Calculated properties

Q: What does r2SCAN give for HfNbMn3Zn (space group P63mc)?
A: The calculated density is 8.94 g/cm3, the decomposition energy (negative if stable) is 37 meV/atom, the cohesive energy (E_coh) is 4.12 eV/atom and the density of states at the Fermi level is 0.74 per eV per atom.

Q: What does r2SCAN give for MoZrO5 (space group No. 14)?
A: The calculated density is 4.93 g/cm3, the decomposition energy (negative if stable) is 14 meV/atom and the cohesive energy (E_coh) is 6.43 eV/atom.

Task: estimate the r2SCAN+U result for Co3Cu2O5 (space group No. 12).
Answer: calculated density 6.50 g/cm3 and decomposition energy (negative if stable) 46 meV/atom

Task: estimate the PBEsol result for Co3FeLu4C4 (space group No. 115).
Answer: calculated density 9.88 g/cm3, decomposition energy (negative if stable) 15 meV/atom and density of states at the Fermi level 0.62 per eV per atom